First-principles data

Within r2SCAN+rVV10, a Si atom (in H6NSi3; bonded to 2 H and N, and to O of the surface; one of 2 alike) of reacted trisilylamine (split into H6NSi3 (on Mo and O) and 3 × H (on Mo)) on p(2×1)-O/Mo(110) (0.5 ML, threefold hollow) (adsorbed at an areal density of 0.89/nm²) (remark: other products may be lower) is found to have a Si-H bond length (min) of 1.47 angstrom, a longest Si–H bond length of 1.48 angstrom, a length of the Si–N bond of 1.72 angstrom, a r(Si_ads–O_surf) of 1.69 angstrom and a height along the surface normal, measured from the adsorbate-free slab's topmost heavy atom of 1.9 angstrom.
Within DFT (LDA), tetragonal (P42/nmc) ZrO2 with Y on 12.5% of the cation sites and compensating vacancies on 3.12% of the O sites (clamped to the polar phase's (111) plane at +2% biaxial strain, in its own lowest orientation, one quasi-random Zr28Y4O62 cell) (remark: the same calculation in r2SCAN+rVV10 missed its lab check; the tetragonal cell is distorted, and is tetragonal only on average; linear only in small fields) is found to have a direction-averaged clamped-strain static permittivity of 36.7, a clamped out-of-plane static dielectric constant, with the fourfold axis tilted about 55° from the normal of 25.2, a lowest principal static κ at fixed strain of 25.0, an intermediate principal static dielectric constant at constant strain of 31.5 and a largest principal static relative permittivity ε^S of 53.5.
Within HISS, a Re atom occupying a Zr lattice site (ReZr) in m-zirconium dioxide (spin-polarized, total moment 2 μB at charge state +1 and 3 μB at charge state 0) (remark: a lower electronic state was found; the host also self-traps holes; such values missed their lab check) is found to have an E_em^vert (h⁺ capture, initial q = 0) of 1.84 eV and a vertical photoionization energy for hole emission from charge state +1 of 5.15 eV.
An In atom (bonded to 5 O; 3.87 Å from the defect) at an O vacancy (charge 0; the missing O was bonded to 3 Ga; nearest metals Ga at 1.5 Å, Ga at 1.7 Å, Ga at 2.3 Å, Ga at 3.1 Å and Zn at 3.1 Å) in a-InGaZnO (In:Ga:Zn = 1:4:1) was studied in LAK on r2SCAN geometries (remark: such values missed their lab check, which had only other elements; a learned potential made the glass), where its ¹¹⁵In C_Q equals -94 MHz.
Within B2GP-PLYP-D3(BJ)//ωB97X-D3(BJ), the gas-phase dissociation c-C2H4O → C2H3O (SMILES [CH]1CO1) + H (parent molecule: ethylene oxide) (remark: not checked against measurements) is found to have a bond dissociation energy at 0 K of 4.33 eV.
the reaction Ru(tmm)(CO)3(g) + 2 N2H4(g) → Ru(s) + 2 C2H4(g) + 3 CO(g) + 3 H2(g) + 2 N2(g) (tmm: trimethylenemethane) was studied in ωB97M-V with measured sublimation enthalpies (remark: this method missed its lab check), where its enthalpy of reaction at 298 K equals -0.36 eV.
a free-standing Hf₀.₅Zr₀.₅O₂ slab (parent phase: polar orthorhombic Pca21, orientation: (101), cation layers: 8) (bare slab strained biaxially to +1.5%, with c as the polar axis and Hf planes alternating with Zr planes) was studied in r2SCAN+rVV10 (remark: not checked against measurements; it may have no barrier to the lower form; only metastable), where its layer-averaged bond length for cation layer 1 (layer 1 at the positive polar face) equals 2.057 angstrom, its layer-averaged bond length for cation layer 2 (layer 1 at the positive polar face) equals 2.135 angstrom, its layer-averaged bond length for cation layer 3 (layer 1 at the positive polar face) equals 2.142 angstrom, its layer-averaged bond length for cation layer 4 (layer 1 at the positive polar face) equals 2.132 angstrom, its layer-averaged bond length for cation layer 5 (layer 1 at the positive polar face) equals 2.128 angstrom and its layer-averaged bond length for cation layer 6 (layer 1 at the positive polar face) equals 2.138 angstrom.
A Zn interstitial (Znᵢ) in bixbyite yttria was studied in G0W0 from r2SCAN + r2SCAN relaxation energies (remark: a lower state may be missing; the guest may have taken a host atom's site; a charge may not be stable; the host's gap may be too narrow; not converged with the cell's size; not checked against measurements), where its charge-state transition level (-/2-) referenced to the VBM equals 5.29 eV.
Within transition-state theory on rev-vdW-DF2//r2SCAN+rVV10, the reaction RuO4 → RuO3* + O* on bare tetragonal W2N(001), of the β-Mo2N type (1.46 nm² supercell, gas pressure 10 Pa) (remark: this method missed its lab check on sticking probabilities; a higher saddle may lie on the way; a structure isn't fully relaxed; its electronic state is in doubt; other bonds change too; the product is barely a minimum; the saddle may be that of another motion; the slab has a lower form) is found to have a log10(k_−1/s⁻¹) for the reverse step at 250 °C of 12.3.
Within ωB97M-V//ωB97X-D3(BJ), gaseous SnH(NH2)2⁺ (cation of: diamidohydridotin) is found to have a spin multiplicity of the ground state of 1.
Within ωB97M-V//PBE0-D3(BJ), the gas-phase reaction Al(CH3)Cl2 → Al(CH3)Cl + Cl (remark: not checked against measurements) is found to have an enthalpy of reaction at 298 K of 503.8 kJ mol⁻¹.
Within detailed balance with unit sticking on r2SCAN+rVV10//rev-vdW-DF2, SiCl₃N(CH₃)₂ adsorbed on the Si-terminated (101̄1) surface of hexagonal MoSi₂ (remark: the same calculation in rev-vdW-DF2 missed its lab check on binding energies) is found to have a log10 of the desorption rate constant in s⁻¹ at 200 °C of 10.9, a log10 of the desorption rate constant in s⁻¹ at 300 °C of 11.9 and a log10 of the desorption rate constant in s⁻¹ at 400 °C of 12.7.
Within DFT (r2SCAN), polar orthorhombic (Pca21) ZrO2 with Ca on 3.12% of the cation sites and compensating vacancies on 1.56% of the O sites ((111) film at +3% biaxial strain, one quasi-random Zr31CaO63 cell, single domain, axis 1 the long one and 3 along the polarization as counted from fluorite) (remark: not checked against measurements; the polar phase is strongly distorted) is found to have an effective d33 of a film clamped by its substrate, along the film normal of 6.99 pm/V.
Within DFT (r2SCAN), an In atom (bonded to 5 O; 3.71 Å from the defect) at an O vacancy (charge +2; the missing O was bonded to 3 In and 1 Zn; nearest metals In at 2.3 Å, In at 2.4 Å, In at 2.4 Å, Zn at 2.7 Å and Ga at 3.6 Å) in a-InGaZnO (In:Ga:Zn = 4:1:1) (remark: such values missed their lab check, which had only other elements; a learned potential made the glass; includes a lasting rearrangement of the glass) is found to have a ¹¹⁵In C_Q of 202 MHz and a η (EFG) of 0.89.
Within transition-state theory on r2SCAN+rVV10, (1-ethyl-1,4-cyclohexadiene)(ethylbenzene)ruthenium adsorbed on clean TiN(100) surface (1.16 nm² supercell, gas pressure 10 Pa) (remark: not checked against measurements; a lower, reacted state exists; crowded by its periodic images) is found to have a log10 θ_eq of the intact molecule at 250 °C, neglecting reactions of -2.8.
Bi on Ir's site at the top of the slip by 1/6[11-2] on (111) in iridium (Ir) in Fm3̄m, no. 225 was studied in DFT (r2SCAN) (remark: not checked against measurements), where its E_seg at the site nearest the fault plane, negative for binding equals -0.549 eV and its Δγ per 1% of sites (dilute random solution estimate) equals -31.2 mJ/m².
Ge in Fd-3m (in shear on (111) along [1-10], other stresses relaxed) was studied in DFT (r2SCAN), where its ε_⊥ (normal to the slip plane) at shear strain γ = 21% equals 0.7 %, its ε_⊥ (normal to the slip plane) at shear strain γ = 24.5% equals 0.7 %, its ε_⊥ (normal to the slip plane) at shear strain γ = 28% equals 0.5 % and its ε_⊥ (normal to the slip plane) at shear strain γ = 31.5% equals 0.4 %.
Within hybrid DFT (HSE06), 2H-MoTe₂ (monolayer, free-standing), defect: SH_Te (remark: such sites, shapes and spins missed their lab check) is found to have a total spin magnetization for charge state +1 of 0.0 μB and a total spin magnetization for charge state 0 of 1 μB.
A free-standing 0.75 nm diameter [111] nanowire of cobalt monosilicide (CoSi) in P2₁3, no. 198 (32 atoms/cell, cell formula Co₁₆Si₁₆) was studied in PBEsol on rescaled r2SCAN geometries (remark: not checked against measurements; partly reconstructed from the ideal cut), where its energy per atom relative to the bulk crystal at 0 K equals 1.035 eV per atom and its excess energy per unit nominal surface area at 0 K equals 2.95 J/m^2.
Within r2SCAN on HSE06 geometries, interstitial Au in diamond cubic Si in Fd-3m (charge 0, spin 1/2, about Td symmetry, nucleus: Si with 4 Si at 2.34 to 2.44 Å and 1 Au at 2.49 Å, 2.49 Å from the atom with the most spin, mean of 4 alike) (remark: this charge is never the stable one; probably depends on the cell's size; the isotropic part lacks core polarization) is found to have an A_iso(²⁹Si) of -48.3 MHz and an axial component b of the ²⁹Si hyperfine tensor (A∥ = a + 2b) of 0.93 MHz.
tetragonal (P42/nmc) ZrO2 with Ge on 6.25% of the cation sites (clamped to the polar phase's (001) plane at -3% biaxial strain, in its own lowest orientation, one quasi-random Zr30Ge2O64 cell) was studied in DFT (LDA) (remark: not checked against measurements), where its average ion-clamped dielectric constant ε_∞ equals 5.48.
Within ωB97M-V//ωB97X-D3(BJ), the gas-phase dissociative ionization e⁻ + WSF4 → WSF3 + F⁺ + 2 e⁻ (remark: not checked against measurements) is found to have a thermochemical onset at 0 K of 22.74 eV.
The O-Mg pair (Oᵢ–Mg_Zn) in IGZO (InGaZnO₄) in P2/m, no. 10 (cation-ordered structure, lowest-energy configuration for each charge state) was studied in hybrid DFT (HSE06) (remark: the pair may not be bound; not checked against measurements), where its charge-state transition level (0/2-) referenced to the VBM equals 2.68 eV, its pressure coefficient of ε(0/-2) − E_V equals -9 meV/GPa and its pressure coefficient of the (0/-2) transition level relative to the conduction band, as depth below the CBM equals 32 meV/GPa.
the gas-phase reaction SnCl2(thf) → SnCl2 + THF (thf: tetrahydrofuran) was studied in a collision-limit estimate on CCSD(T)//PBE0-D3(BJ) (remark: not checked against measurements), where its log10 of the upper-bound first-order rate constant (s⁻¹) in the high-pressure limit at 200 °C equals 9.1, its log10 of the upper-bound first-order rate constant (s⁻¹) in the high-pressure limit at 300 °C equals 10.7 and its log10 of the upper-bound first-order rate constant (s⁻¹) in the high-pressure limit at 400 °C equals 11.8.